{"compound": "monoclinic Zn₄Pd₆SnPb", "space_group": "No. 12", "method": "SOGGA11", "density of states within about 0.4 eV of the Fermi level [states/eV per atom]": 0.386}
{"compound": "monoclinic ordered Ag₄Al₁.₅Ga₁.₅", "space_group": "No. 6", "system": "ordered Pm structure with 42% unlike-atom pairs", "method": "HSE12s", "density of states within about 0.4 eV of the Fermi level [states/eV per atom]": 0.245}
{"compound": "orthorhombic Fe₅Ni₆Al", "space_group": "No. 71", "system": "+0.75% uniaxial deformation along [001]", "method": "PBEsol", "density of states within about 0.4 eV of the Fermi level [states/eV per atom]": 0.796, "spin polarisation near the Fermi level [%]": -33.99, "largest spin moment on one atom [μB]": 2.663, "energy relative to the unstrained cell [meV/atom]": 0.226, "uniaxial stress, positive in tension [GPa]": 0.980}
{"compound": "LaCoSn4", "space_group": "Cmcm", "system": "on the lattice of LaCoIn4", "method": "r2SCAN", "density of states within about 0.4 eV of the Fermi level [states/eV per atom]": 0.545}
{"compound": "orthorhombic Ti₃TaCo₄Al₄", "space_group": "No. 25", "system": "under biaxial strain of +1% in the (001) plane", "method": "LDA", "density of states within about 0.4 eV of the Fermi level [states/eV per atom]": 1.056}
{"compound": "tetragonal Ta₄CrFe₃", "space_group": "No. 139", "method": "PBEsol", "density of states within about 0.4 eV of the Fermi level [states/eV per atom]": 0.798, "spin polarisation near the Fermi level [%]": 39.19, "largest spin moment on one atom [μB]": 1.003}
{"compound": "monoclinic RhMnNi₂Se₈", "space_group": "No. 12", "system": "2 GPa", "method": "vdW-DF2", "remark": "not the ground state", "density of states within about 0.4 eV of the Fermi level [states/eV per atom]": 0.464, "spin polarisation near the Fermi level [%]": -14.34, "largest spin moment on one atom [μB]": 2.610}
{"compound": "rhombohedral Mg₂AgO₆I", "space_group": "No. 146", "system": "ordered R3 structure with 62% unlike-atom pairs", "method": "HSE06", "density of states within about 0.4 eV of the Fermi level [states/eV per atom]": 0.081}
{"compound": "orthorhombic Ru₆Cd₅P", "space_group": "No. 71", "system": "10 GPa", "method": "PBEsol", "density of states within about 0.4 eV of the Fermi level [states/eV per atom]": 1.056, "largest spin moment on one atom [μB]": 0.000}
{"compound": "Ti8CoIr", "space_group": "P21/m", "system": "+2.25% shear strain between [001] and [100]", "method": "rVV10", "density of states within about 0.4 eV of the Fermi level [states/eV per atom]": 1.312}
{"compound": "monoclinic V₄Rh₄As₃P", "space_group": "No. 6", "system": "using the Nb₄Rh₄As₃P cell parameters", "method": "r2SCAN", "density of states within about 0.4 eV of the Fermi level [states/eV per atom]": 0.713, "spin polarisation near the Fermi level [%]": 22.18, "largest spin moment on one atom [μB]": 1.843}
{"compound": "hexagonal TaAg₃Al₂", "space_group": "No. 194", "method": "r²SCAN+rVV10+SOC", "density of states within about 0.4 eV of the Fermi level [states/eV per atom]": 0.430}
{"compound": "Sb3AsTe3", "space_group": "R-3m", "method": "r²SCAN+rVV10", "remark": "doubtful", "density of states within about 0.4 eV of the Fermi level [states/eV per atom]": 0.208}
{"compound": "triclinic AgAu₅Sn₄Sb₄", "space_group": "No. 2", "system": "2 GPa", "method": "r2SCAN", "density of states within about 0.4 eV of the Fermi level [states/eV per atom]": 0.378}
{"compound": "rhombohedral InGa₃Sb₃As₇", "space_group": "No. 160", "method": "r2SCAN", "remark": "doubtful: it relaxed to a cell whose proportions differ from the given one's by over 8%", "density of states within about 0.4 eV of the Fermi level [states/eV per atom]": 0.221}
{"compound": "HfZr2VN4", "space_group": "Cm", "system": "+1.5% uniaxial strain along [100], other dimensions held", "method": "PBEsol", "density of states within about 0.4 eV of the Fermi level [states/eV per atom]": 0.411, "largest spin moment on one atom [μB]": 0.993, "energy relative to the unstrained cell [meV/atom]": 3.481, "uniaxial stress, positive in tension [GPa]": 6.802}
{"compound": "monoclinic Si₂CGe", "space_group": "No. 8", "system": "+1.5% biaxial strain parallel to (001), zero out-of-plane strain", "method": "PBEsol", "density of states within about 0.4 eV of the Fermi level [states/eV per atom]": 0.140, "energy relative to the unstrained cell [meV/atom]": 5.373, "mean in-plane stress, positive in tension [GPa]": 3.825}
{"compound": "orthorhombic AlGaNAs", "space_group": "No. 25", "system": "ordered Pmm2 structure with 22% unlike-atom pairs", "method": "MS0", "density of states within about 0.4 eV of the Fermi level [states/eV per atom]": 0.126, "energy relative to the Pmm2 order with 44% unlike pairs [meV/atom]": 4.492}
{"compound": "RhSn2", "space_group": "Pnma", "system": "+5.4% shear strain between [001] and [100]", "method": "optB86b-vdW", "density of states within about 0.4 eV of the Fermi level [states/eV per atom]": 0.481}
{"compound": "Co3Ni5Al4", "space_group": "P3m1", "method": "BEEF-vdW", "density of states within about 0.4 eV of the Fermi level [states/eV per atom]": 0.892, "spin polarisation near the Fermi level [%]": -40.02, "largest spin moment on one atom [μB]": 1.572}
{"compound": "trigonal Sr₃Cu₂Zn₂As₄", "space_group": "No. 164", "system": "under biaxial strain of +1.2% in the (0001) plane", "method": "r2SCAN", "density of states within about 0.4 eV of the Fermi level [states/eV per atom]": 0.032, "energy relative to the unstrained cell [meV/atom]": 2.914, "mean in-plane stress, positive in tension [GPa]": 1.731}
{"compound": "orthorhombic In₃AlN₂Sb₂", "space_group": "No. 38", "method": "r2SCAN", "density of states within about 0.4 eV of the Fermi level [states/eV per atom]": 0.239}
{"compound": "orthorhombic CuAg₃V₄O₁₂", "space_group": "No. 71", "system": "under biaxial strain of +1.5% in the (001) plane", "method": "r2SCAN", "remark": "doubtful: the average over energy may be far from the value at the Fermi level itself, and can even change the other way", "density of states within about 0.4 eV of the Fermi level [states/eV per atom]": 0.355}
{"compound": "orthorhombic MnFe₂Pd₂Ni₇", "space_group": "No. 25", "system": "under biaxial strain of -1.5% in the (001) plane", "method": "rMS-RPBEl", "density of states within about 0.4 eV of the Fermi level [states/eV per atom]": 0.617, "spin polarisation near the Fermi level [%]": -46.84, "largest spin moment on one atom [μB]": 3.604}
{"compound": "tetragonal Fe₂NiB", "space_group": "No. 82", "system": "+1.5% uniaxial deformation along [100]", "method": "r2SCAN", "density of states within about 0.4 eV of the Fermi level [states/eV per atom]": 0.642, "spin polarisation near the Fermi level [%]": -50.53, "largest spin moment on one atom [μB]": 2.775, "energy relative to the unstrained cell [meV/atom]": 1.286, "uniaxial stress, positive in tension [GPa]": 2.809}
{"compound": "orthorhombic ZrCoGe", "space_group": "No. 62", "system": "under biaxial strain of -0.5% in the (001) plane", "method": "r2SCAN", "density of states within about 0.4 eV of the Fermi level [states/eV per atom]": 0.666, "energy relative to the unstrained cell [meV/atom]": 0.643, "mean in-plane stress, positive in tension [GPa]": -1.388}
{"compound": "rhombohedral Pd₃CuSn₂Sb₆", "space_group": "No. 148", "method": "PBEsol", "density of states within about 0.4 eV of the Fermi level [states/eV per atom]": 0.478}
{"compound": "trigonal GeGa₄STe₆", "space_group": "No. 164", "method": "OFR2", "density of states within about 0.4 eV of the Fermi level [states/eV per atom]": 0.404}
{"compound": "monoclinic LiTi₂PbO₆", "space_group": "No. 15", "method": "TASK", "density of states within about 0.4 eV of the Fermi level [states/eV per atom]": 0.170}
{"compound": "orthorhombic Au₂SnSb", "space_group": "No. 74", "method": "r2SCAN", "remark": "doubtful: the k-mesh, or the interpolation on it, may be too coarse", "density of states within about 0.4 eV of the Fermi level [states/eV per atom]": 0.414, "energy relative to the R-3m order [meV/atom]": 1.799}
{"compound": "monoclinic Cu₅BiO₅", "space_group": "No. 12", "method": "LDA", "density of states within about 0.4 eV of the Fermi level [states/eV per atom]": 0.590}
{"compound": "rhombohedral Mo₃PtS₄Te₄", "space_group": "No. 160", "method": "BEEF-vdW", "density of states within about 0.4 eV of the Fermi level [states/eV per atom]": 0.360}